First-principles data

With DFT-HSE06, we obtain for F on O's site in amorphous In-Ga-Zn oxide (In:Ga:Zn = 4:2:3) (mean over sites, Fermi level at the conduction band minimum, against ½F2 and ½O2) (remark: a learned potential made the glass; not checked against measurements) a defect formation energy, q = +1 of -1.02 eV.

With DD-PBE0, we obtain for the N-for-O substitution in amorphous In-Ga oxide with 3 In to every 1 Ga (parent site O, CN = 4: Ga 1.95 Å, In 2.14 Å, In 2.26 Å, In 2.45 Å, Fermi level: CBM, references: ½N2, ½O2) (remark: a learned potential made the glass; not checked against measurements, and a related check on crystals missed; one site in one model) a defect formation energy, q = +1 of 5.88 eV and a defect formation energy, q = -1 of 3.94 eV.

Calculations on cyclo-CCH(O)CH2CH2CCHCH2CH2 adsorbed on Ru(0001) with rev-vdW-DF2 (remark: this method missed its lab check) yield an energy of formation from H2O(g), CH4(g) and H2(g) of 6.75 eV.

Calculations on CHCHCHCH(CH)O adsorbed on Mo(111) with rev-vdW-DF2 (remark: this method missed its lab check) yield an energy of formation from CH4(g), H2O(g) and H2(g) of 3.58 eV.

With optB88-vdW//rev-vdW-DF2, we obtain for CH3C(CH2)NC(CH3)NCCH3 on Ni-terminated delta-Ni2Si(100) (axes b < a < c) (remark: the same calculation in rev-vdW-DF2 missed its lab check) an energy of formation from CH4(g), NH3(g) and H2(g) of 6.44 eV.

Calculations on CHCHNH adsorbed on the NiSi (010) facet terminated by nickel and silicon (b axis shortest, c axis longest) with rev-vdW-DF2 (remark: this method missed its lab check) yield an energy of formation from CH4(g), NH3(g) and H2(g) of 1.41 eV.

Calculations on Cl on O's site in amorphous InGaZnO4 of low density (5.24 g/cm³) (at an O site originally bonded to Ga at 1.86 Å, Ga at 1.90 Å, Zn at 2.03 Å, Zn at 2.27 Å, Fermi level at the conduction band minimum, against ½Cl2 and ½O2) with DFT-HSE06 (remark: a learned potential made the glass; not checked against measurements; one site in one model) yield a defect formation energy, q = +1 of 2.15 eV.

Calculations on surface-bound SiH2Cl on silicon-terminated TaSi2(10-12) with r2SCAN+rVV10//rev-vdW-DF2 (remark: the same calculation in rev-vdW-DF2 missed its lab check) yield an energy of formation from SiH4(g), HCl(g) and H2(g) of -1.87 eV.